hybrid DFT (HSE06) predicts that Na2SbAsO6 in Imma has a computed least direct gap of 3.24 eV.
hybrid DFT (HSE06) predicts that orthorhombic RhBiBa2O5 in Ima2, orthorhombic has a computed least direct gap of 0.92 eV and a computed band gap with spin-orbit coupling of 0.44 eV.
hybrid DFT (HSE06) predicts that tetragonal ordered GaSb0.5P0.5 in I-42d, tetragonal has a computed least direct gap of 1.71 eV.
hybrid DFT (HSE06) gives orthorhombic Pt3Nb2S8 in Pbam, orthorhombic a computed least direct gap of 1.06 eV and a computed band gap with spin-orbit coupling of 0.81 eV.
hybrid DFT (HSE06) gives monoclinic V2Nb4CrSiO20 in Pm, monoclinic a computed least direct gap of 2.84 eV and a computed band gap with spin-orbit coupling of 2.80 eV.
hybrid DFT (HSE06) predicts that BiAl2Te4 in P4/nnc has a computed least direct gap of 2.30 eV and a computed band gap with spin-orbit coupling of 1.32 eV.
hybrid DFT (HSE06) predicts that NaLi3TiTeSe3 in Pnma has a computed least direct gap of 2.87 eV and a computed band gap with spin-orbit coupling of 2.74 eV.
hybrid DFT (HSE06) gives calcite-type InBO3 a computed least direct gap of 5.19 eV.
hybrid DFT (HSE06) gives monoclinic ordered Rb0.5Li0.5O in P21/c, monoclinic a computed least direct gap of 4.52 eV and a computed band gap with spin-orbit coupling of 4.33 eV.
HSEsol gives tetragonal MgSO4 in I-4, tetragonal a computed least direct gap of 7.48 eV, a density of 1.91 g/cm³ and an energy above competing phases of 42 meV/atom. Measurements on MgSO4 (orthorhombic) find a density of 2.93 g/cm³ (observed density).
hybrid DFT (HSE06) gives tetragonal Al2HgSiSe4S2 in P-4, tetragonal a computed least direct gap of 2.47 eV and a computed band gap with spin-orbit coupling of 2.20 eV.
hybrid DFT (HSE06) predicts that orthorhombic ZnSbO3F in Immm, orthorhombic has a computed least direct gap of 3.08 eV and a computed band gap with spin-orbit coupling of 3.09 eV.